[transition-state theory on rev-vdW-DF2//r²SCAN+rVV10] α-cristobalite SiO2(101) with 4.9 single silanols per nm², reaction O-GaMe2* + Me2NNH2 → O-GaMe(NHNMe2)* + CH4 (co-reactant's ligand exchange; following O-H* + GaMe3 → O-GaMe2* + CH4; the grafted Ga is bonded to one O and one OH of the surface), 1.63 nm² cell (remark: r2SCAN+rVV10 missed its lab check on barriers): log10 of the first-order rate constant in s⁻¹ for barrier crossing from the adsorbed state at 100 °C = -2.6, log10 of the first-order rate constant in s⁻¹ for barrier crossing from the adsorbed state at 200 °C = 0.4, log10 of the first-order rate constant in s⁻¹ for barrier crossing from the adsorbed state at 300 °C = 2.4, log10 of the first-order rate constant in s⁻¹ for barrier crossing from the adsorbed state at 400 °C = 3.7